AuFe3Sc2 (R-3m); DFT-r2SCAN; density: 7.94 g/cm³; energy above competing phases: 111 meV/atom; cohesive energy: 4.50 eV/atom; states at Fermi level: 0.92 per eV per atom
Ba3Bi2RuO9 (P-1); DFT-r2SCAN; density: 7.59 g/cm³; energy above competing phases: 2 meV/atom; cohesive energy: 4.86 eV/atom
CuMgInTe3 (I-42d); DFT-r2SCAN; density: 5.15 g/cm³; energy above competing phases: 15 meV/atom; cohesive energy: 3.05 eV/atom
Li2KBN2 (I4/mmm); DFT-r2SCAN; density: 2.18 g/cm³; energy above competing phases: -33 meV/atom; cohesive energy: 4.16 eV/atom